Simulation summary

HSE predicts that the (Zn_Si + Fᵢ) complex in diamond cubic silicon (charge +1, spin 1, about Cs symmetry, nucleus: Si with 4 Si at 2.34 to 2.36 Å, 5.76 Å from the atom with the most spin) (remark: the ground state is unsure; not fully relaxed; sensitive to the k-mesh) has a Voronoi spin population of the atom of 0.015 electrons, an integrated s spin density inside the atomic PAW sphere of 0.001 electrons, an integrated p spin density inside the atomic PAW sphere of 0.005 electrons and an integrated d spin density inside the atomic PAW sphere of 0.001 electrons. PBEsol in Quantum ESPRESSO on r2SCAN+rVV10 geometries predicts that a shorted capacitor of polar (Pca21) ZrO2 (001) between Si-ended CoSi2(001) electrodes (8 cation planes thick, fluorite-type CoSi2 strained to fit the film, abrupt single-domain model, polarization counted from cubic fluorite) (remark: not checked against measurements) has an electric field in the film perpendicular to the interfaces (positive in the polarisation direction) of 0.0 MV/cm.